Simulation summary

As measured, Nb2GaC (P63/mmc) has a = 3.13 Å (H phase (Cr2AlC type)) and a density of 7.73 g/cm³. Calculations on Nb2GaC MAX phase with DFT (r2SCAN) yield a lattice parameter a of 3.138 Å, a c of 13.55 Å, a density ρ of 7.690 g cm⁻³, an average distance from each atom to its closest neighbor of 2.345 Å, a minimum first-shell distance around Nb of 2.186 Å and a longest Nb bond length in the first coordination shell of 2.186 Å.

Calculations on MgCN2 in #62 (at a pressure of 1.5 GPa) with DFT (r2SCAN) yield a lattice parameter a of 10.74 Å, a lattice parameter b of 3.234 Å, a c of 4.762 Å, a density ρ of 2.583 g cm⁻³, an average distance from each atom to its closest neighbor of 1.459 Å and a minimum first-shell distance around N of 1.222 Å.

With hybrid DFT (HSE06), we obtain for In4Ga2P3As3 in P3m1 (at 2 GPa) a lattice parameter a of 4.103 Å, a c of 20.20 Å, a density ρ of 5.168 g cm⁻³, an average distance from each atom to its closest neighbor of 2.469 Å, a minimum first-shell distance around In of 2.520 Å and a longest In bond length in the first coordination shell of 2.614 Å.

Calculations on intermetallic Mg2LaZn2 in #139 (under biaxial strain of -3% in the (110) plane) with DFT (r2SCAN) yield a lattice parameter a of 4.361 Å, a c of 11.66 Å, a density ρ of 4.773 g cm⁻³, an average distance from each atom to its closest neighbor of 2.732 Å, a minimum first-shell distance around Mg of 2.758 Å and a longest Mg bond length in the first coordination shell of 3.167 Å.

With DFT (r2SCAN), we obtain for zirconium bismuth antimonide (Zr2BiSb) in #160 a lattice parameter a of 4.087 Å, a c of 21.40 Å, a density ρ of 8.256 g cm⁻³, an average distance from each atom to its closest neighbor of 2.910 Å, a minimum first-shell distance around Zr of 2.861 Å and a longest Zr bond length in the first coordination shell of 3.065 Å.

With r2SCAN+D3(BJ), we obtain for Tl2O2ClI in #25 a lattice parameter a of 3.839 Å, a lattice parameter b of 4.163 Å, a c of 8.858 Å, a density ρ of 7.075 g cm⁻³, an average distance from each atom to its closest neighbor of 2.401 Å and an average distance between I and its 2 nearest neighbours of 2.907 Å.

With DFT (r2SCAN), we obtain for La2Pd2GeAs in #187 a lattice parameter a of 4.369 Å, a c of 8.289 Å, a density ρ of 7.735 g cm⁻³, an average distance from each atom to its closest neighbor of 2.766 Å, a minimum first-shell distance around La of 3.254 Å and a longest La bond length in the first coordination shell of 3.275 Å.

Calculations on Ta2NiAl3 in P63/mmc (at 20 GPa) with DFT (r2SCAN) yield a lattice parameter a of 4.930 Å, a c of 7.587 Å, a density ρ of 10.43 g cm⁻³, an average distance from each atom to its closest neighbor of 2.508 Å, a minimum first-shell distance around Ta of 2.767 Å and a longest Ta bond length in the first coordination shell of 3.026 Å.